First-principles data

## beta-Mo2ZrO8, -0.75% [001] uniaxial strain
r2SCAN results
ε(0): 13.4

## Rb2SeO2F4 (space group I4/mmm)
r2SCAN results
ε(0): 5.0

## Ba2LaTaO6 (space group R-3), -3% biaxial strain in the (0001) plane
r2SCAN results
ε(0): 52.9
experiment: unstrained Ba(La0.5Ta0.5)O3 (alloy): static permittivity = 27.1 (ceramic, at 8.7 GHz)

## ordered Ga0.25Al0.75P0.75Sb0.25 (space group Pmm2), same cell size and shape as GaAl3P3As
PBEsol results
remark: doubtful
ε(0): 11.7

## YLiS2 (space group P3m1)
PBEsol results
ε(0): 12.1

## scheelite-type CaMoO4 (space group I41/a), +1% biaxial strain in the (001) plane
PBEsol results
ε(0): 12.2
experiment: unstrained CaMoO4 (I41/a): static permittivity = 9.5 (ceramic, microwave, sintered with Y2O3-Li2O aid at 775 C)

## Cu2Ba2SSe2 (space group C2/m)
r2SCAN results
remark: doubtful
ε(0): 16.8

## A-type Y2O3 (space group P-3m1)
PBEsol results
ε(0): 19.5
experiment: Y2O3 (cubic, Ia-3): static permittivity = 15